First-principles data

crystal; case; functional; remark; result
a-Si3N4 with 4.3 NH2/nm² and 4.3 NH/nm²; "reaction [C4H10O3Si]H* + Hf(NMe2)4 → [C4H10O3Si]Hf(NMe2)3* + HNMe2 (Hf(NMe2)4 = tetrakis(dimethylamido)hafnium) at a full inhibitor layer of butyltrihydroxysilane (bound by Si(nBu)(OH)3 + NH2* → SiC4H11O3* + NH3; 3.4 per nm²), less one molecule per cell,, 1.16 nm² supercell"; HSE06-D3(BJ)//r²SCAN+rVV10; "not checked against measurements; an unconfirmed saddle; its edge-sharing tetrahedra may be unusually reactive; one patch of a glass that a learned potential made; the reference layer relaxed to a lower form; the slab has a lower form"; "TS energy relative to separated reactants -1.11 eV; energy barrier with respect to the adsorbed state 0.16 eV"
Al-substituted polar orthorhombic ZrO2 with Al on 6.25% of cation sites and 1.56% of the O sites vacant to compensate it; film orientation (001), biaxial strain 0%, alloy model: one Zr30Al2O63 SQS, domain state: single, tensor axes: 1 = long axis, 3 = P direction from the fluorite reference; PBEsol; not checked against measurements; "piezoelectric stress coefficient e33 -1.40 C/m2; piezoelectric stress coefficient e31 -1.20 C/m2; piezoelectric stress coefficient e32 -2.07 C/m2; piezoelectric stress coefficient e15 -0.23 C/m2; piezoelectric stress coefficient e24 1.13 C/m2"